Simulation summary

hydroxylated bixbyite In₂O₃(111) (3.4 bridging OH nm⁻²), reaction O-H* + O-Sn(NMe2)3* → (O)2Sn(NMe2)2* + HNMe2 (later ligand exchange; following O-H* + Sn(NMe2)4 → O-Sn(NMe2)3* + HNMe2; the grafted Sn is bonded to one O of the surface), 1.78 nm² surface cell
functional: r2SCAN+rVV10
remark: the saddle covers only a later part of the step
Bader charge of the reacting In atom at the transition state: 1.93 e
Bader charge of the reacting O atom at the transition state: -1.28 e
Bader charge of the reacting H atom at the transition state: 0.41 e
Bader charge of the reacting Sn atom at the transition state: 2.26 e
Bader charge of the reacting N atom at the transition state: -1.10 e